With HSE06 ΔSCF on r2SCAN+rVV10 geometries, we obtain for a C atom (in C2F4; bonded to 2 F and C, and to O of the surface) of reacted C2F4 (turned into C2HF4O (with OH from the slab, on Si)) on α-cristobalite SiO2(101) with 4.9 Q³ silanols/nm² (at a coverage of 0.61/nm²) (remark: not checked against measurements; other products may be lower) a core-level C 1s binding-energy shift (relative to C bonded to 2 F and C in gaseous C2F4) of 0.72 eV.